crystal, symmetry, method, result
ordered Hg0.5Zn0.5S, "Cm, no. 8", DFT (r2SCAN), elastic tensor component C46 7.5 GPa
CuCo4GaS8, F-43m, DFT (r2SCAN), elastic tensor component C11 192 GPa; elastic tensor component C12 83.8 GPa; elastic tensor component C44 74.3 GPa
HgGa4As4Se, "R3m, no. 160", r2SCAN+rVV10 and r2SCAN, elastic tensor component C11 125 GPa; elastic tensor component C12 40.7 GPa; elastic tensor component C13 37.8 GPa; elastic tensor component C33 150 GPa; elastic tensor component C44 32.6 GPa; elastic tensor component C14 -11.2 GPa
HgCd2S3, "Cc, no. 9", r2SCAN+rVV10 and r2SCAN, elastic tensor component C44 12.8 GPa; elastic tensor component C55 13.0 GPa; elastic tensor component C66 18.0 GPa; elastic tensor component C15 7.1 GPa; elastic tensor component C25 -7.2 GPa; elastic tensor component C35 -0.2 GPa
ZnInAlTe4, "I-4, no. 82", r2SCAN+rVV10 and r2SCAN, elastic tensor component C11 50.2 GPa; elastic tensor component C12 22.5 GPa; elastic tensor component C13 27.6 GPa; elastic tensor component C33 49.5 GPa; elastic tensor component C44 27.8 GPa; elastic tensor component C66 24.3 GPa
CaLaAlO4, I4mm, DFT (r2SCAN), elastic tensor component C11 284 GPa; elastic tensor component C12 99.0 GPa; elastic tensor component C13 132 GPa; elastic tensor component C33 230 GPa; elastic tensor component C44 103 GPa; elastic tensor component C66 120 GPa
LiBaB3S6, Cc, DFT (r2SCAN), elastic tensor component C46 2.9 GPa
CsNbB2O6, "Pmn2_1, no. 31", DFT (r2SCAN), elastic tensor component C11 164 GPa; elastic tensor component C12 31.3 GPa; elastic tensor component C13 33.2 GPa; elastic tensor component C22 84.7 GPa; elastic tensor component C23 25.9 GPa; elastic tensor component C33 96.8 GPa
SnHPO3, "Cc, no. 9", r2SCAN+rVV10 and r2SCAN, elastic tensor component C44 20.0 GPa; elastic tensor component C55 22.5 GPa; elastic tensor component C66 22.7 GPa; elastic tensor component C15 -19.5 GPa; elastic tensor component C25 -5.1 GPa; elastic tensor component C35 -14.2 GPa
ordered InSe0.75S0.25, "P6_3mc, no. 186", r2SCAN+rVV10 and r2SCAN, elastic tensor component C11 72.9 GPa; elastic tensor component C12 25.2 GPa; elastic tensor component C13 13.0 GPa; elastic tensor component C33 33.9 GPa; elastic tensor component C44 9.7 GPa
Ca2ZrSnO6, "R3, no. 146", DFT (r2SCAN), elastic tensor component C15 -1.5 GPa
Ag2HgSiTe3Se, "Cm, no. 8", r2SCAN+rVV10 and r2SCAN, elastic tensor component C11 44.6 GPa; elastic tensor component C12 30.0 GPa; elastic tensor component C13 36.3 GPa; elastic tensor component C22 61.7 GPa; elastic tensor component C23 30.4 GPa; elastic tensor component C33 45.7 GPa